r2SCAN meta-GGA run on MoSi2/AlAs(001) finished: interface energy = 2.19 J m⁻²
r2SCAN meta-GGA run on TiB2/Si(110) finished: interface energy = 1.91 J m⁻²
r2SCAN meta-GGA run on HfRu/CdSe(0001) finished: interface energy = 0.32 J m⁻²
r2SCAN meta-GGA run on HfB2 on Ge(110) finished: interface energy = 1.83 J m⁻²
r2SCAN meta-GGA run on Zr2Cu/InGaAs2(110) finished: interface energy = -1.35 J m⁻²
r2SCAN meta-GGA run on Ta on O-terminated diamond(110) finished: interface energy = -4.08 J m⁻²
r2SCAN meta-GGA run on CaAg/Ge(001) finished: interface energy = -0.90 J m⁻²
r2SCAN meta-GGA run on YS/AlN(0001) finished: interface energy = 0.73 J m⁻²
r2SCAN meta-GGA run on HfGe2/Si(001) finished: interface energy = 0.67 J m⁻²
r2SCAN meta-GGA run on Mo3Si on Si(111) finished: interface energy = 1.17 J m⁻²
r2SCAN meta-GGA run on YC2/BP(001) finished: interface energy = -0.04 J m⁻²
r2SCAN meta-GGA run on PdTe2/α-Ga2O3(0001) finished: interface energy = 1.40 J m⁻²